{"formula": "F/a-HfO2 at 6.7 F atoms nm⁻²", "case": "surface Hf atom (bonded to 5 O and F, and to N of the adsorbate; 3.3 Å below the adsorbate-free surface's top heavy atom) beside intact adsorbed SiMe3(NMe2), surface coverage 0.84 nm⁻²", "xc": "r2SCAN ΔSCF on r2SCAN+rVV10 geometries", "remark": "its lab check passed, but had no case like this; one small patch, and a learned potential made the glass; the surface is metastable, as it has a lower form; its calibration, in a metal, may not carry over; less sure for a transition metal in a compound", "core-level Hf 4f7/2 binding energy (from the vacuum level of the adsorbate-free surface, calibrated to one measured line) [eV]": 22.53}
{"formula": "SiO2(101) (α-cristobalite, single SiOH: 4.9 nm⁻²)", "case": "Hf atom (in C6H15HfO3; bonded to 3 O, and to 2 O of the surface) of the adsorbed product of the step O-H* + Hf(OEt)4 → O-Hf(OEt)3* + EtOH, surface coverage 0.61 nm⁻²", "xc": "PBEsol ΔSCF on r2SCAN+rVV10 geometries", "remark": "its lab check passed, but had no case like this; its calibration, in a metal, may not carry over; the product may have lower forms; less sure for a transition metal in a compound", "core-level Hf 4f7/2 binding energy (from the vacuum level of the adsorbate-free surface, calibrated to one measured line) [eV]": 21.37}